Simulation summary

oxygen vacancy near the a-SiO2/β-Ga2O3(-201) interface, 0.9 Å into the β-Ga2O3 from interface 2, at a site bonded to 3 Ga
functional: HISS
remark: one site in one model; a metastable level in HSE06; the same calculation in HSE06 missed its lab check
transition level above valence band of β-Ga2O3 (+1/0): 2.60 eV

near-interface V_O–N defect in the a-Al2O3/β-Ga2O3(-201) stack, 0.7 Å into the amorphous Al2O3 from interface 2
functional: TASK
remark: one site in one model; a metastable level in HSE06; the glass itself may hold the carrier; the defect moves or rebonds away from this site; includes a wider rearrangement of the stack; the same calculation in HSE06 missed its lab check
transition level above valence band of β-Ga2O3 (+3/+2): 0.96 eV